ScBr2I (C2/m, no. 12) by PET-OMat-S+D3(BJ) (machine-learned potential) → bulk modulus 16 GPa
PbCd3Se2Te2 (Cm, no. 8), bismuth at the tellurium position (next to 4 Cd), 1 out of 8 by DFT (r2SCAN) → lattice constant a 16.30 Å, lattice constant b 4.424 Å, lattice constant c 7.739 Å, mean distance from the doped site to its 4 nearest neighbours 2.931 Å, change in volume per atom -0.388 %
Cd2HgZnS4 (Pmm2), neutral Zn-on-Cd antisite, 32-atom cell, from the pure elements by PET-OMAD-S (machine-learned potential) → formation energy -0.32 eV
CaFeIrP2 (I-4m2), (100) surface, 7.8 Å film by DFT-PBEsol (remark: doubtful: the cells may differ in a second way, such as a distortion that only some of them made, so their differences needn't come from the stated change) → shortest distance between two atoms 2.092 Å